Computed values

compound & symmetry & case & theory & remark & result \\
\hline
rutile GeO$_2$ & P4$_2$/mnm, #136 & N at the O position ($\mathrm{N_{O}}$) & HSE06 & - & (0/-) charge transition level above the VBM 2.29 eV; (0/-) charge transition level below the CBM 1.44 eV \\
α-Al$_2$O$_3$ & R$\bar{3}$c, #167 & C–Ca defect pair ($\mathrm{C_{Al}}$–$\mathrm{Ca_{Al}}$) & PBE0 & C_Al–Ca_Al(-4) has rearranged away from the named sites; the host may rearrange around C_Al–Ca_Al(-4); C_Al–Ca_Al(-4) may not be converged; C_Al–Ca_Al(-6) can rearrange into a lower defect; C_Al–Ca_Al(-6) has rearranged away from the named sites; the host may rearrange around C_Al–Ca_Al(-6); C_Al–Ca_Al(-6) may not be converged & (4-/6-) charge transition level above the VBM 7.68 eV \\
α-quartz SiO2 & P3221 & B on Si's site next to C on Si's site & HSE06 & the host may rearrange around B_Si–C_Si(+1) & (+/0) charge transition level above the VBM 0.73 eV; (+/0) charge transition level below the CBM 7.05 eV \\
LiTbSe$_2$ & R$\bar{3}$m, #166 & Tb-on-Li antisite ($\mathrm{Tb_{Li}}$) & r²SCAN with HSE06 band edges & further charges may be stable; 4f levels left out & (2+/+) charge transition level above the VBM 2.24 eV; (2+/+) charge transition level below the CBM 0.06 eV; (+/0) charge transition level above the VBM 2.29 eV; (+/0) charge transition level below the CBM 0.02 eV \\
Nb$_2$O$_2$(Se$_2$O$_5$)(SeO$_3$)$_2$ & Pc, #7 & O monovacancy ($\mathrm{V_{O}}$), Wyckoff position 2a (0.59, 0.1, 0.33) & HSE06 & further charges may be stable & (2+/0) charge transition level above the VBM 1.96 eV; (2+/0) charge transition level below the CBM 1.75 eV \\
SrC2O2N2 & R3c & N vacancy, site 18b at 0.04 0.13 0.38 & r²SCAN with HSE06 band edges & - & (+/0) charge transition level above the VBM 2.93 eV; (+/0) charge transition level below the CBM 2.45 eV; (0/-) charge transition level above the VBM 4.25 eV; (0/-) charge transition level below the CBM 1.13 eV \\
Al$_4$TiO$_8$ & C2/m, #12 & Ga at the Ti position ($\mathrm{Ga_{Ti}}$) & HSE06 & further charges may be stable & (+/0) charge transition level above the VBM 0.36 eV; (+/0) charge transition level below the CBM 3.82 eV; (0/-) charge transition level above the VBM 0.93 eV; (0/-) charge transition level below the CBM 3.25 eV \\
double perovskite Sr$_2$YSbO$_6$ & - & Sr-on-Y antisite ($\mathrm{Sr_{Y}}$) & r²SCAN with HSE06 band edges & - & (0/-) charge transition level above the VBM 1.16 eV; (0/-) charge transition level below the CBM 4.62 eV \\